First-principles data

Within DFT-PBEsol, tetragonal CdPbSe$_{2}$ [P4/mmm] (at 4 GPa) is found to have a computed band gap of 0.00 eV. Within PET-MAD-S 1.6 (machine-learned potential), ZrTaWC₃ [P3̄m1, no. 164] (P-3m1 order with 33% unlike pairs) is found to have a bulk modulus of 263 GPa. Within DFT-PBEsol, an atomically thin sheet of In$_{6}$TeS$_{5}$ (-1.5% uniaxial strain along a shortest lattice vector) (remark: doubtful) is found to have an electron affinity of 4.40 eV. Within PET-MAD-S 1.6 (machine-learned potential), monoclinic ordered Sc$_{0.5}$Ga$_{0.5}$N [C2/m] is found to have a formation energy of -1.18 eV per atom.